| Compound | Symmetry | Case | Method | Result |
|---|---|---|---|---|
| TlAgMg2S4 | I-42m, #121 | - | r2SCAN+SOC | r2SCAN gap with the coupling 1.40 eV |
| BaYAuSe2S | Cmcm, #63 | - | r2SCAN+rVV10 | distance to the next valence band 0.15 eV |
| Sr2RhPdAl6 | R-3m, #166 | - | DFT-r2SCAN | quadrupole coupling size (Al) 13.0 MHz; highest NQR line (Al) 3.83 MHz |
| MnCuSb2 | Amm2, #38 | 121Sb Mössbauer effect | DFT-r2SCAN | mean isomer shift against InSb -1.68 mm/s |
| KLa2PtO5 | P4/mbm, #127 | - | DFT-r2SCAN | sizes of spin moments (with spin-orbit coupling, Pt) 0.20 μB |
| Ba2Pd4PtSb3 | P-4m2, #115 | - | DFT-r2SCAN | field gradient Vzz (Ba) -0.76 ×10²¹ V/m²; field gradient's asymmetry (Ba) 0.37; quadrupole coupling size (Ba) 4.33 MHz; highest NQR line (Ba) 2.21 MHz |
| Sc3Ta2WC6 | C2/m | - | DFT-r2SCAN | formation energy -0.72 eV/atom |
| La3PI3 | I4132 | - | r2SCAN+rVV10 | bulk modulus 39 GPa |
| Ba2Sn2Bi | Cmmm, #65 | - | r2SCAN+rVV10 | band centre from the Fermi level (filled shells, Bi 6s) -10.54 eV; electrons per atom (filled shells, Bi 6p) 4.2; band centre from the Fermi level (filled shells, Bi 6p) -1.84 eV |
| Sr2Ni3Ge5 | Ibam, #72 | - | DFT-r2SCAN | unscreened plasma energy of free electrons 3.62 eV; least unscreened plasma energy over polarisations 3.34 eV; lowest plasmon 14.63 eV; plasmonic quality −ε1/ε2 at 633 nm 0.31; sunlight absorbed by an opaque piece 41 %; daylight through a 10 nm film 37 % |
| K3Yb(BO3)2 | Pnnm, #58 | - | DFT-r2SCAN | electron mass (along c) 14 m_e; electron mass (along b) 29 m_e |
| Mg14ZnSb | P-6m2, #187 | - | DFT-r2SCAN | field gradient Vzz (Sb) 8.62 ×10²¹ V/m²; field gradient's asymmetry (Sb) 0.00; quadrupole coupling size (Sb) 113 MHz; highest NQR line (Sb) 34.0 MHz |
| LaCuAuGa2 | Imm2, #44 | - | DFT-r2SCAN | permittivity at 633 nm (ε1) -8.0; permittivity at 633 nm (ε2) 16 |
| V4O9 | Cmmm | - | r2SCAN+U | magnetic moment 0.15 μB/atom |
| Zr4IrAg | P4/mmm, #123 | - | DFT-r2SCAN | volume 20.4 Å³/atom |
| MgCd2RuO6 | P21/c, #14 | - | DFT-r2SCAN | mean Bader basin volume (Mg) 4.5 Å³; mean Bader basin volume (Cd) 13.5 Å³; mean Bader basin volume (Ru) 9.1 Å³; mean Bader basin volume (O) 11.9 Å³ |